Simulation summary

Tl₂HfBr₂I₄ [C2/m, monoclinic] was studied in vdW-DF2, where its mean electron mass equals 1.35 electron masses.
Within vdW-DF2, a (010)-oriented surface of CaAu₃Sn₃ [P2₁/m, monoclinic] (d_slab = 7.0 Å) is found to have a density of states within about 0.2 eV of the Fermi level of 0.324 states/eV per atom.
IrNiGe₂ [Pmc2₁, orthorhombic] was studied in GGA-PBEsol, where its bulk modulus equals 173 GPa.
A (100)-oriented surface of Rb₂PdP₂ [Cmcm, orthorhombic] (d_slab = 9.7 Å) was studied in r²SCAN, where its mean distance to the nearest neighbour equals 2.689 Å, its distance between the film's outermost nuclei equals 8.949 Å and its shortest distance between two atoms equals 2.169 Å.
SnGe₂SiTe₂S₆ [P1, triclinic] was studied in HSE, where its calculated band gap equals 2.30 eV.
A neutral germanium antisite on the nickel site (Ge(Ni)) (5-fold site) in La₂Ni₃IrGe₄ [P4mm, tetragonal] (30-atom simulation cell, with respect to the elemental phases) was studied in GGA-PBEsol, where its defect formation energy equals 0.41 eV.
Within GGA-PBEsol, the (110) surface of WMnFeAl [F-43m] (10.3 Å film) is found to have a mean distance to the nearest neighbour of 2.464 Å, a distance between the film's outermost nuclei of 8.571 Å and a shortest distance between two atoms of 2.414 Å.
Within HISS, a 2D sheet of Hf₃Ti₂S₁₀ [C2/m, monoclinic] (2-layer slab) is found to have an ionization potential of 7.14 eV.
Within GGA-PBEsol, a chromium substitutional on platinum (Cr(Pt)) in CuAu-I-type PtMn (1 out of 16) is found to have a lattice constant a of 2.731 Å, a lattice constant c of 3.698 Å, a mean distance from the doped site to its 12 nearest neighbours of 2.676 Å and a change in volume per atom of -0.774 %.
La8AgGa2 [C2/m] was studied in PET-MAD-S 1.6 (machine-learned potential) (remark: without LO-TO splitting), where its top optical phonon equals 137 cm⁻¹.
Within r2SCAN+D3(BJ)-ATM, a (101̄0)-oriented surface of BaPdAg₂Ga₄ [R3̄m, rhombohedral] (d_slab = 6.3 Å) is found to have a density of states within about 0.2 eV of the Fermi level of 0.371 states/eV per atom.
NbIr₈ [I4/mmm, tetragonal] was studied in HSE (remark: doubtful: it includes the strain energy of another functional's geometry), where its energy of formation equals -0.29 eV per atom.